amorphous SiO2 with 2.1 OSiMe3 and 2.1 OH per nm², surface C atom (bonded to 3 H, and to C of the adsorbate; level with the adsorbate-free surface's top heavy atom) beside reacted CO (turned into C2H3O (with CH3 from the slab, on Si)), coverage 0.69 per nm²; r²SCAN ΔSCF on r²SCAN+rVV10 geometries (remark: its lab check passed, but had no case like this; one small patch, and a learned potential made the glass; the surface is metastable, as it has a lower form; other products may be lower); C 1s binding energy (referenced to the vacuum level of the adsorbate-free surface, calibrated to one measured line) 289.65 eV
clean Ge(100)-p(2×2) with buckled dimers, C atom (in C2H5; bonded to 3 H and C) of reacted GaEt3 (split into C4H10Ga (on Ge) and C2H5 (on Ge)), areal coverage of 0.78 per square nanometer; PBEsol ΔSCF on r²SCAN+rVV10 geometries (remark: its lab check passed, but had no case like this; other products may be lower); C 1s binding energy (referenced to the vacuum level of the adsorbate-free surface, calibrated to one measured line) 289.30 eV
TiN(111), with a full layer of NH in the places of the next N, C atom (in C2H5Zn; bonded to 2 H, C and Zn) of the adsorbed product of the step N-H* + ZnEt2 → N-ZnEt* + C2H6, coverage 1.08 per nm²; r²SCAN ΔSCF on r²SCAN+rVV10 geometries (remark: its lab check passed, but had no case like this; an idealized termination; the product may have lower forms; the hole is probably overscreened in this small cell); C 1s core-level binding energy relative to EF (calibrated against one experimental peak) 284.73 eV
Si3N4(0001) (β phase, NH2: 6.0 nm⁻², NH: 6.0 nm⁻²), C atom (in C6H14O3V; bonded to 3 H and C; one of 4 alike) of the adsorbed product of the step N-H* + VO(OiPr)3 → N-VO(OiPr)2* + iPrOH, areal coverage of 0.67 per square nanometer; HSE06 ΔSCF on r²SCAN+rVV10 geometries (remark: its lab check passed, but had no case like this; the product may have lower forms); C 1s binding energy (referenced to the vacuum level of the adsorbate-free surface, calibrated to one measured line) 289.26 eV